* Al2O3(0001) (α phase, clean surface), C atom (bonded to 3 H and Si; C-Si 1.88 Å) of intact adsorbed SiMe2(NMe2)2, at a coverage of 0.73/nm²: HSE06 ΔSCF on r²SCAN+rVV10 geometries (remark: its lab check passed, but had no case like this; at best metastable, as a reacted form is lower) C 1s binding energy (referenced to the vacuum level of the adsorbate-free surface, calibrated to one measured line) 290.41 eV
* isolated system of one neutral iodine atom and one neutral tungsten atom, classical trajectories on the repulsive branch of the lowest potential curve found, I impinging on stationary W, laboratory impact energy: scalar-relativistic r²SCAN (remark: not checked against measurements) nuclear stopping power per unit atomic number density at 169 eV 480 eV Å², nuclear stopping power per unit atomic number density at 507 eV 923 eV Å², nuclear stopping power per unit atomic number density at 1690 eV 1750 eV Å², nuclear stopping power per unit atomic number density at 5071 eV 2940 eV Å²
* clean (100) surface of TiN, reaction Ru(dmbd)(CO)3 → Ru(dmbd)(CO)2* + CO* (Ru(dmbd)(CO)3 = tricarbonyl(2,3-dimethylbutadiene)ruthenium) at a full inhibitor layer of aniline (bound by aniline → C6H6N* + ½ H2; 4.5 per nm²), less one molecule per cell,, A = 1.78 nm² per cell: r²SCAN+rVV10 r‡(Ru–C) for the reacting atoms 2.53 angstrom, r‡(C–Ti) for the reacting atoms 2.27 angstrom
* pristine W(110), reaction Zr(NMe2)4 → Zr(NMe2)3* + NMe2* (Zr(NMe2)4 = tetrakis(dimethylamido)zirconium) at a full inhibitor layer of butanethiol (bound by BuSH → C4H9* + S* + ½ H2; 2.7 per nm²), A = 1.48 nm² per cell: optB88-vdW//r²SCAN+rVV10 (remark: not checked against measurements; from a constrained structure, not a true saddle; the inhibitors move aside, over an unknown barrier; the top may be a constrained point on the way into the layer) ΔE_TS (vs. separated reactants) -0.06 eV, surface reaction barrier starting from the adsorbed state 0.91 eV, shift of the transition-state energy by the inhibitor, inhibited less uninhibited surface, each at its best site 3.06 eV
* homogeneous gas-phase protolytic reaction between AlH(CH3)2 and HCOOH producing AlH(HCOO)(CH3) and CH4: CCSD(T)//ωB97X-D3(BJ) Δ_rH(298 K) -214.7 kJ mol⁻¹
* one Re atom on free-standing graphene with a six-atom hole (one ring) whose 6 rim atoms are replaced by O: rev-vdW-DF2 on r²SCAN+rVV10 geometries (remark: not checked against measurements; a lower state that displaces an atom of the sheet isn't counted) trans-sheet penetration energy barrier measured from the deepest adsorption or binding site 2.47 eV
* Si(100)-(2×1), with one H on each dimer atom, reaction Si-H* + SiMe3(NMe2) → Si-SiMe3* + HNMe2 (SiMe3(NMe2) = (dimethylamino)trimethylsilane), 1.18 nm² cell: rev-vdW-DF2//r²SCAN+rVV10 (remark: r2SCAN+rVV10 missed its lab check on barriers) surface reaction barrier starting from the adsorbed state 1.15 eV, ΔE_TS (vs. separated reactants) 0.70 eV
* gaseous AlH2Et⁺, doublet, cation of: ethyldihydridoaluminium: ωB97X-D3(BJ) q_Hirshfeld(Al) 0.74 e, net Hirshfeld charge on each monatomic H ligand of the central Al -0.08 e, net Hirshfeld charge on the Et ligand 0.43 e, spin population (Hirshfeld) of the aluminum atom 0.17, Hirshfeld spin density on each terminal H of the central Al atom 0.03, Hirshfeld ρ_spin(C₂H₅) 0.77